With PBEsol, we obtain for the neutral O vacancy (VO) in beta-MnO2 [#136] (24-atom cell, Mn-rich) an E_f of 0.37 eV.
Calculations on a neutral Sr vacancy in SrZrAs2 [R-3m] (28-atom cell, from the pure elements) with LDA (remark: doubtful: it includes the strain energy of another functional's geometry) yield an E_f of 4.49 eV.
Calculations on neutral Li at an interstitial site (Li_i) in Sr5CdO6 [#47] (24-atom cell, from the pure elements) with PBEsol yield an E_f of 0.91 eV.
With SevenNet-l3i5 (machine-learned potential), we obtain for neutral O at an interstitial site (O_i) in zinc-blende GaP (32-atom cell, Ga-rich) an E_f of -1.09 eV.